Within RPBE on rescaled r²SCAN geometries, Br trapped at a vacancy of Co in CoAl (Pm-3m) (Br next to 8 Al and 6 Co) (remark: not checked against measurements; run without spin, though r2SCAN would give the crystal moments; the small cell strains the interstitial, raising its energy) is found to have a binding energy of interstitial Br to the vacancy (positive if they attract, without zero-point energy) of 4.75 eV and a binding energy of interstitial Br to the vacancy (positive if they attract, with zero-point energy from r2SCAN) of 4.78 eV.
Within RPBE on rescaled r²SCAN geometries, the bound Br–vacancy pair, with the vacancy on the Si site, in titanium monosilicide (Pnma, orthorhombic) (Br coordination: 5 Ti + 2 Si) (remark: not checked against measurements; the lowest interstitial has a host atom off its site, which may take a high barrier to reach; in the undisturbed crystal it would dissolve less, bind to vacancies more strongly and perhaps move faster; the small cell strains the interstitial, raising its energy) is found to have a binding energy of interstitial Br to the vacancy (positive if they attract, without zero-point energy) of 5.85 eV and a binding energy of interstitial Br to the vacancy (positive if they attract, with zero-point energy from r2SCAN) of 5.85 eV.